Computed values

Q: What does HSE06 hybrid DFT give for Ag7CuTa4Nb4O24 in I4mm?
A: The V/N is 12.5 Å³/atom.

Q: What does r2SCAN meta-GGA give for rhombohedral Al2Cr5C3 (01-12) in R-3m?
A: The electron work function is 4.44 eV.

Q: What does G0W0 from r2SCAN give for monoclinic AsSe2 in C2?
A: The one-shot GW band gap is 1.95 eV.

Task: estimate the r2SCAN, with HSE06's ε∞ result for distorted infinite-layer FeCaO2.
Answer: highest phonon frequency at Γ with the non-analytical term correction 709 cm-1

Q: What does r2SCAN meta-GGA give for a Br(i) center in monoclinic Zr5N6 in C2/m (remark: with the framework broken)?
A: The Br binding energy (one added atom) is -3.67 eV.

Q: What does r2SCAN meta-GGA give for orthorhombic Rh3Fe3Si2 in Pmmm?
A: The mean formation energy of a set of vacancies is 0.64 eV.

Task: estimate the r2SCAN meta-GGA result for AlB2-type zirconium diboride in P6/mmm.
Answer: area-weighted mean surface energy from the Wulff construction 3.08 J m⁻², flatness of the minimum-surface-energy crystal shape 1, degree of elongation of the equilibrium particle shape 1, equilibrium crystal shape (ECS) sphericity Ψ 0.94 and 5 nm particle formation energy -0.811 eV per atom

Task: estimate the HSEsol result for tetragonal Zn4Cd8Mg3PbTe16 in I-4.
Answer: V/N 32.9 Å³/atom